Simulation summary

According to DFT (LDA), AgAu2Sn [Pmm2] (under uniaxial strain of +3.6% in the [010] direction) has an average volume per atom of 17.9 Å3/atom.
According to DFT-PBEsol, Ti5CoAl10 [P4mm] has a formation energy per atom of -0.42 eV atom⁻¹.
According to DFT (LDA), CuGaF4 [R-3m] (remark: doubtful) has a density of states N(E) averaged over approximately E_F ± 0.2 eV of 0.323 states/eV per atom.
At the rev-vdW-DF2 level, VZrSSe3 [P3m1] shows a formation energy per atom of -1.04 eV atom⁻¹.